monobasic calcium phosphate (space group P1̄)
functional: DFT (r2SCAN)
∂Eg/∂p: 134 meV/GPa
calculated volume deformation potential of the band gap aV: -2.58 eV
calculated derivative of the smallest direct gap with respect to ln V: -2.54 eV
bulk modulus B: 19.3 GPa

PtS2 (space group P21/c)
functional: r²SCAN+rVV10
∂Eg/∂p: -46.4 meV/GPa
calculated volume deformation potential of the band gap aV: 1.59 eV
calculated derivative of the smallest direct gap with respect to ln V: 3.12 eV
bulk modulus B: 34.2 GPa

Ga₇Te₁₀ (space group R32)
functional: r²SCAN+rVV10
∂Eg/∂p: -19.0 meV/GPa
calculated volume deformation potential of the band gap aV: 0.48 eV
calculated derivative of the smallest direct gap with respect to ln V: 0.43 eV
bulk modulus B: 25.1 GPa

In₂AlCrSe₆ (space group C2/c)
functional: DFT (r2SCAN)
∂Eg/∂p: 38.1 meV/GPa
calculated volume deformation potential of the band gap aV: -2.23 eV
d ln M/d ln V: 0.44
bulk modulus B: 58.4 GPa

Sr₃Ta₄O₁₂F₂ (space group R3̄m)
functional: DFT (r2SCAN)
∂Eg/∂p: 23.8 meV/GPa
calculated volume deformation potential of the band gap aV: -3.47 eV
calculated derivative of the smallest direct gap with respect to ln V: -3.48 eV
bulk modulus B: 145 GPa

GaCrTeO₆ (space group P4₂nm)
functional: r²SCAN+U
∂Eg/∂p: 27.5 meV/GPa
calculated volume deformation potential of the band gap aV: -5.94 eV
calculated derivative of the smallest direct gap with respect to ln V: -6.15 eV
d ln M/d ln V: 0.14
bulk modulus B: 216 GPa

Ba₃(VO)₂(PO₄)₄ (space group P1̄)
functional: DFT (r2SCAN)
∂Eg/∂p: 27.6 meV/GPa
calculated volume deformation potential of the band gap aV: -1.54 eV
calculated derivative of the smallest direct gap with respect to ln V: -1.50 eV
bulk modulus B: 55.8 GPa

plumbous oxide (space group P6₃mc)
functional: r²SCAN+rVV10
∂Eg/∂p: -67.9 meV/GPa
calculated volume deformation potential of the band gap aV: 1.79 eV
calculated derivative of the smallest direct gap with respect to ln V: 0.91 eV
bulk modulus B: 26.3 GPa
experimental value: PbO (massicot, Pbcm): bulk modulus = 23 GPa (compression)

Tl₃CrS₃ (space group P2₁/m)
functional: r²SCAN+rVV10
∂Eg/∂p: -144 meV/GPa
calculated volume deformation potential of the band gap aV: 4.85 eV
calculated derivative of the smallest direct gap with respect to ln V: 1.26 eV
d ln M/d ln V: 0.19
bulk modulus B: 33.6 GPa

C6H9NO5S (space group P21)
functional: r²SCAN+rVV10
∂Eg/∂p: -74.0 meV/GPa
calculated volume deformation potential of the band gap aV: 1.46 eV
calculated derivative of the smallest direct gap with respect to ln V: 1.71 eV
bulk modulus B: 19.7 GPa

C₁₂H₃₀O₂₄Sm₂ (space group P1̄)
functional: r²SCAN+rVV10
remark: 4f levels left out
∂Eg/∂p: 31.6 meV/GPa
calculated volume deformation potential of the band gap aV: -0.63 eV
calculated derivative of the smallest direct gap with respect to ln V: -0.64 eV
bulk modulus B: 20.0 GPa

K₂CuTaS₄ (space group Fddd)
functional: r²SCAN+rVV10
∂Eg/∂p: -7.3 meV/GPa
calculated volume deformation potential of the band gap aV: 0.17 eV
calculated derivative of the smallest direct gap with respect to ln V: -0.13 eV
bulk modulus B: 22.9 GPa

Gd11Y5O24 (space group C2)
functional: DFT (r2SCAN)
∂Eg/∂p: 13.5 meV/GPa
calculated volume deformation potential of the band gap aV: -1.94 eV
calculated derivative of the smallest direct gap with respect to ln V: -2.19 eV
d ln M/d ln V: 0.02
bulk modulus B: 143 GPa

Cu2Sc2Ge4O13 (space group P21/m)
functional: DFT (r2SCAN)
∂Eg/∂p: -1.1 meV/GPa
calculated volume deformation potential of the band gap aV: 0.09 eV
calculated derivative of the smallest direct gap with respect to ln V: -0.13 eV
d ln M/d ln V: -0.07
bulk modulus B: 76.7 GPa

thallium tetrachloroaurate (space group C2/c)
functional: r²SCAN+rVV10
∂Eg/∂p: -166 meV/GPa
calculated volume deformation potential of the band gap aV: 3.16 eV
calculated derivative of the smallest direct gap with respect to ln V: 3.16 eV
bulk modulus B: 19.0 GPa

Ni₂Sc₂O₇ (space group Fd3̄m)
functional: r²SCAN+U
∂Eg/∂p: 10.4 meV/GPa
calculated volume deformation potential of the band gap aV: -2.42 eV
calculated derivative of the smallest direct gap with respect to ln V: -2.30 eV
bulk modulus B: 232 GPa

Eu₅(PO₄)₃Cl (space group P6₃/m)
functional: DFT (r2SCAN)
∂Eg/∂p: 19.2 meV/GPa
calculated volume deformation potential of the band gap aV: -1.48 eV
calculated derivative of the smallest direct gap with respect to ln V: -1.48 eV
d ln M/d ln V: 0.01
bulk modulus B: 76.7 GPa

AuAlSe₂ (space group Ibam)
functional: r²SCAN+rVV10
∂Eg/∂p: -137 meV/GPa
calculated volume deformation potential of the band gap aV: 3.35 eV
calculated derivative of the smallest direct gap with respect to ln V: 3.48 eV
bulk modulus B: 24.4 GPa

Ba6OSe3S2 (space group C2/m)
functional: r²SCAN+rVV10
∂Eg/∂p: -40.1 meV/GPa
calculated volume deformation potential of the band gap aV: 1.80 eV
calculated derivative of the smallest direct gap with respect to ln V: 1.42 eV
bulk modulus B: 44.8 GPa

AgCoF₆ (space group P1̄)
functional: r²SCAN+U+rVV10
∂Eg/∂p: -17.7 meV/GPa
calculated volume deformation potential of the band gap aV: 0.63 eV
calculated derivative of the smallest direct gap with respect to ln V: 0.63 eV
d ln M/d ln V: -0.01
bulk modulus B: 35.5 GPa

CaBi₂F₁₂ (space group P1̄)
functional: r²SCAN+rVV10
∂Eg/∂p: -67.2 meV/GPa
calculated volume deformation potential of the band gap aV: 1.28 eV
calculated derivative of the smallest direct gap with respect to ln V: 1.26 eV
bulk modulus B: 19.1 GPa

RbHgF₅ (space group C2/m)
functional: DFT (r2SCAN)
∂Eg/∂p: 14.4 meV/GPa
calculated volume deformation potential of the band gap aV: -0.29 eV
calculated derivative of the smallest direct gap with respect to ln V: -0.33 eV
bulk modulus B: 20.1 GPa

Cu₂PdO₄ (space group P1̄)
functional: DFT (r2SCAN)
∂Eg/∂p: 1.0 meV/GPa
calculated volume deformation potential of the band gap aV: -0.16 eV
calculated derivative of the smallest direct gap with respect to ln V: -1.16 eV
d ln M/d ln V: -0.22
bulk modulus B: 158 GPa

GaVMoO6 (space group P42nm)
functional: r²SCAN+U
∂Eg/∂p: -4.9 meV/GPa
calculated volume deformation potential of the band gap aV: 1.20 eV
calculated derivative of the smallest direct gap with respect to ln V: 1.20 eV
d ln M/d ln V: 0.53
bulk modulus B: 245 GPa